- Ag2Cu7 (I4/mmm), (001) facet, thickness t = 15.2 Å: DFT-r2SCAN nearest-neighbor distance averaged over all atoms 2.524 angstrom, film thickness measured between the outermost atomic centers 12.90 angstrom, shortest nearest-neighbor distance 2.470 angstrom
- RhPd2 (I4/mmm): PBEsol+DMFT largest lasting magnetic moment of any d shell in the paramagnetic regime 0.414 μB, highest instantaneous on-site magnetic moment of the d electrons 1.338 μB
- Ag7Cu (P4/mmm), (110) surface, 10.1 Å film: EAM (force field) surface energy γ 1.0 J/m^2
- AuGaTe2 (I-42d): DFT-PBEsol theoretical energy separation between the highest filled and lowest empty states 0.017 eV